Calculated properties

Formula & System & Theory & Remark & XPS chemical shift ΔE_b of the In 3d level relative to its mean in the defect-free film [eV] \\
\hline
non-crystalline In-Ga oxide of metal composition In:Ga = 1:1 & In atom (with a share of the trapped electrons; neighbours O at 2.17, 2.18, 2.19 and 2.30 Å; nearest metal In at 2.87 Å; 2.07 Å from the defect) at an O vacancy holding one H (charge -1; as H on metal; the missing O was bonded to 4 In; nearest metals In at 2.0 Å, In at 2.1 Å, In at 2.3 Å, In at 2.4 Å and In at 3.8 Å) & HSE06 ΔSCF on r2SCAN geometries & not checked against measurements; a learned potential made the glass; it may ionize in a larger cell; metals trap two of the electrons, and in HSE06 such forms are almost never as stable as charge +1; without the cell's charged background, about 0.2 eV higher per unit of positive charge & -0.57 \\